DFT results

AuCu2SiS4 in I-42m, neutral Si vacancy, 32-atom cell, from the pure elements / DFT (r2SCAN) / formation energy E_f: 4.03 eV
MgZrRhIn in F4̄3m, neutral Zr vacancy, 32-atom cell, from the pure elements / SCAN+rVV10 (remark: doubtful: it includes the strain energy of another functional's geometry) / formation energy E_f: 0.28 eV
SrPd3CuB in P6/mmm, neutral Pd vacancy, 36-atom cell, from the pure elements / DFT (LDA) (remark: doubtful: it includes the strain energy of another functional's geometry) / formation energy E_f: 2.63 eV
KBe₄As₃ in P4/mmm, neutral As vacancy (8-fold site), 32-atom cell, from the pure elements / DFT (r2SCAN) (remark: doubtful) / formation energy E_f: 3.15 eV
CoPt4Ni3Si8 in Pm, neutral Co-on-Pt antisite (site 4 of 4), 32-atom cell, from the pure elements / DFT-PBEsol / formation energy E_f: 0.21 eV
LaYIn₆ in P6̄m2, neutral In vacancy (site 1 of 2), 24-atom cell, from the pure elements / hybrid DFT (HSE06) (remark: doubtful: it includes the strain energy of another functional's geometry) / formation energy E_f: 1.23 eV
Ag₂In₆Sn in Cm, neutral C interstitial, 27-atom cell, from the pure elements / mBEEF (remark: doubtful: it includes the strain energy of another functional's geometry) / formation energy E_f: 2.80 eV
In₁₀Sn₄Bi in I4/m, neutral Bi interstitial, 30-atom cell, from the pure elements / DFT-PBEsol (remark: doubtful: the cell, or its vacuum, may be too small for this result) / formation energy E_f: -0.53 eV
In3Ga4AlSb8 in Cm, neutral Al-on-Ga antisite (site 3 of 4), 48-atom cell, from the pure elements / DFT (LDA) (remark: doubtful: it includes the strain energy of another functional's geometry) / formation energy E_f: -0.11 eV
InGa₃AsSb₃ in Pmm2, neutral antisite As on the Sb sublattice (site 3 of 3), 32-atom cell, from the pure elements / r²SCAN+D3(BJ)-ATM+SOC (remark: doubtful: it includes the strain energy of another functional's geometry) / formation energy E_f: -0.24 eV
ZrNbTi₆Si₈ in P2/m, neutral Ti vacancy (site 4 of 4), 32-atom cell, from the pure elements / rev-vdW-DF2 (remark: doubtful: it includes the strain energy of another functional's geometry) / formation energy E_f: 1.91 eV
LiTi₃O₆ in R3, neutral Ti vacancy (site 1 of 3), 40-atom cell, from the pure elements / DFT-PBEsol / formation energy E_f: 3.55 eV
Hf₅IrNi₂ in Fmmm, neutral B interstitial, 32-atom cell, from the pure elements / DFT (LDA) (remark: doubtful: it includes the strain energy of another functional's geometry) / formation energy E_f: -0.28 eV
CaRh₂Al₂ in P4/nmm, neutral Al vacancy (5-fold site), 30-atom cell, from the pure elements / SevenNet-0 (machine-learned potential) / formation energy E_f: 2.62 eV
Sc₂Ir₂O₇ in Fd3̄m, neutral O interstitial, 44-atom cell, from the pure elements / MACE-MPA-0 (machine-learned potential) / formation energy E_f: 0.50 eV
Mn₂FeInN in P4/mmm, neutral Fe vacancy, 30-atom cell, from the pure elements / SevenNet-l3i5 (machine-learned potential) (remark: doubtful: it relaxed to a cell whose proportions differ from the given one's by over 8%) / formation energy E_f: 0.57 eV
CaScCuS₂Te in Cmcm, neutral antisite Te on the Cu sublattice, 36-atom cell, from the pure elements / hybrid DFT (HSE06) (remark: doubtful: it includes the strain energy of another functional's geometry) / formation energy E_f: 4.09 eV
lutetium titanate (Lu₂Ti₂O₇) in C2/m, neutral Ti vacancy, 33-atom cell, from the pure elements / DFT-PBEsol / formation energy E_f: 16.43 eV
Ta2Ru3In in P4/mmm, neutral In-on-Ru antisite (next to 6 Ru and 8 Ta), 24-atom cell, from the pure elements / DFT (r2SCAN) / formation energy E_f: 2.61 eV
Ba₄SnP in P4/mmm, neutral antisite P on the Sn sublattice, 24-atom cell, from the pure elements / hybrid DFT (HSE06) (remark: doubtful: it includes the strain energy of another functional's geometry) / formation energy E_f: -0.64 eV
SnGe₅Se₅Te in P3m1, neutral Te vacancy, 48-atom cell, from the pure elements / optPBE-vdW (remark: doubtful: it includes the strain energy of another functional's geometry) / formation energy E_f: 1.59 eV
KC2N2I in C2/m, neutral N vacancy, 24-atom cell, from the pure elements / DFT (r2SCAN) / formation energy E_f: 4.38 eV
Mn3Se4Te2 in P3m1, neutral Mn vacancy (site 2 of 3), 36-atom cell, from the pure elements / MACE-MPA-0 (machine-learned potential) (remark: doubtful: it includes the strain energy of another functional's geometry) / formation energy E_f: 2.73 eV
MgTi₂Rh₃ in P4/mmm, neutral Ti vacancy, 24-atom cell, from the pure elements / DFT (r2SCAN) / formation energy E_f: 2.38 eV
In7GaP6As2 in Pm, neutral In-on-As antisite (next to 4 In), 32-atom cell, from the pure elements / DFT-PBEsol (remark: doubtful) / formation energy E_f: 2.01 eV
AuCu₇Sn₈ in P2/m, neutral H interstitial, 32-atom cell, from the pure elements / MS-B86bl (remark: doubtful: it includes the strain energy of another functional's geometry) / formation energy E_f: 1.03 eV
ZrVO₄ in C2/m, neutral Zr vacancy, 36-atom cell, from the pure elements / hybrid DFT (HSE06) (remark: doubtful: two programs disagree under PBEsol) / formation energy E_f: 10.68 eV
BaCaN₄ in C2, neutral Ca interstitial, 24-atom cell, from the pure elements / hybrid DFT (HSE06) (remark: doubtful: it includes the strain energy of another functional's geometry) / formation energy E_f: 2.36 eV
Hg₆SSe₅ in Cm, neutral Hg vacancy (site 2 of 6), 24-atom cell, from the pure elements / DFT (r2SCAN) (remark: doubtful: it includes the strain energy of another functional's geometry) / formation energy E_f: 1.80 eV
LiVO₂ in I4₁/amd, neutral O interstitial, 32-atom cell, from the pure elements / BEEF-vdW (remark: doubtful: it includes the strain energy of another functional's geometry) / formation energy E_f: 1.81 eV
Y₇Pt₃ in P6₃mc, neutral H interstitial, 40-atom cell, Pt-rich / hybrid DFT (HSE06) (remark: doubtful: it includes the strain energy of another functional's geometry) / formation energy E_f: -1.34 eV
Sc₄ZrN₄ in I4/m, neutral Sc vacancy, 36-atom cell, from the pure elements / hybrid DFT (HSE06) (remark: doubtful: it includes the strain energy of another functional's geometry) / formation energy E_f: 4.15 eV